Simulation summary

1. clean (0001) surface of ruthenium, reaction Ru(EtCp)2 → C14H17Ru* + H* (by C-H scission; Ru(EtCp)2 = bis(ethylcyclopentadienyl)ruthenium) at a full inhibitor layer of benzenethiol (bound by PhSH → C6H5S* + ½ H2; 1.9 per nm²), 1.57 nm² of surface per supercell: optB88-vdW//r2SCAN+rVV10 (remark: not checked against measurements; the inhibitors move aside, over an unknown barrier) transition-state energy (relative to the separated reactants) 0.38 eV, activation barrier (from the adsorbed state) 1.30 eV, shift of the transition-state energy by the inhibitor (inhibited less uninhibited surface, each at its best site) 2.05 eV, reaction energy (from the separated reactants to the adsorbed products) 0.13 eV
2. pristine TiN(100), reaction [C2H5O]* + MoF6 → F* + [C2H5O]MoF5 at a full inhibitor layer of ethanol (bound by EtOH → C2H5O* + ½ H2; 6.7 per nm²), 1.78 nm² of surface per supercell: r2SCAN+rVV10 (remark: not checked against measurements; from a constrained structure, not a true saddle; the top may be a constrained point on the way into the layer) transition-state energy (relative to the separated reactants) -0.50 eV
3. bare W(110), reaction [C6H5N]H* + Mo(NtBu)2(NMe2)2 → [C6H5N]Mo(NtBu)2(NMe2)* + HNMe2 (Mo(NtBu)2(NMe2)2 = bis(tert-butylimido)bis(dimethylamido)molybdenum) at a full inhibitor layer of aniline (bound by aniline → C6H6N* + ½ H2; 2.7 per nm²), 1.48 nm² cell: r2SCAN+rVV10 (remark: not checked against measurements; from a constrained structure, not a true saddle) transition-state energy (relative to the separated reactants) 0.25 eV, activation barrier (from the adsorbed state) 1.33 eV
4. bare Cu(111), reaction RuO4 → RuO3* + O* at a full inhibitor layer of butyltrihydroxysilane (bound by Si(nBu)(OH)3 → SiC4H11O3* + ½ H2; 5.4 per nm²), less one molecule per cell,, 1.48 nm² cell: optB88-vdW//r2SCAN+rVV10 (remark: not checked against measurements; the inhibitors move aside, over an unknown barrier; the reference layer relaxed to a lower form; the top may be a constrained point on the way into the layer) transition-state energy (relative to the separated reactants) -0.15 eV, shift of the transition-state energy by the inhibitor (inhibited less uninhibited surface, each at its best site) 1.74 eV
5. amorphous HfO$_{2}$ with 6.7 OH/nm², reaction O-H* + HfCl4 → O-HfCl3* + HCl at a full inhibitor layer of octylphosphonic acid (bound by OctPO3H2 + OH* → PC8H17O3* + H* + H2O; 5.0 per nm²), 1.19 nm² of surface per supercell: optB88-vdW//r2SCAN+rVV10 (remark: not checked against measurements; a surface atom is drawn up, over an unknown barrier; from a constrained structure, not a true saddle; one patch of a glass that a learned potential made; the reference layer relaxed to a lower form) transition-state energy (relative to the separated reactants) 5.09 eV, activation barrier (from the adsorbed state) 5.58 eV, shift of the transition-state energy by the inhibitor (inhibited less uninhibited surface, each at its best site) 6.58 eV
6. clean (110) surface of molybdenum, reaction [C7H15F3NSi]* + MoCl5 → Cl* + [C7H15F3NSi]MoCl4* at a full inhibitor layer of (dimethylamino)dimethyl(3,3,3-trifluoropropyl)silane (bound by SiMe2(C2H4CF3)(NMe2) → SiC7H15NF3* + ½ H2; 2.0 per nm²), 1.54 nm² of surface per supercell: r2SCAN+rVV10 (remark: not checked against measurements; the top may be a constrained point on the way into the layer) transition-state energy (relative to the separated reactants) -1.66 eV
7. dried amorphous SiO$_{2}$ surface exposing strained Si sites (free OH density 1.4 nm⁻²), reaction O-H* + Hf(NMe2)4 → O-Hf(NMe2)3* + HNMe2 (Hf(NMe2)4 = tetrakis(dimethylamido)hafnium) at a full inhibitor layer of aniline (bound by aniline → C6H6N* + H*; 1.4 per nm²), 1.45 nm² of surface per supercell: HSE06-D3(BJ)//r2SCAN+rVV10 (remark: not checked against measurements; from a constrained structure, not a true saddle; one patch of a glass that a learned potential made; the slab has a lower form) transition-state energy (relative to the separated reactants) -1.16 eV, activation barrier (from the adsorbed state) 0.68 eV
8. clean (111) surface of rhodium, reaction Ru(EtCp)2 → C14H17Ru* + H* (by C-H scission; Ru(EtCp)2 = bis(ethylcyclopentadienyl)ruthenium), 0.99 nm² of surface per supercell: optB88-vdW//r2SCAN+rVV10 (remark: r2SCAN+rVV10 missed its lab check on barriers; a higher saddle may lie on the way; crowded by its periodic images; its electronic state is in doubt; r2SCAN+rVV10's magnetism here may be an artefact) transition-state energy (relative to the separated reactants) -1.37 eV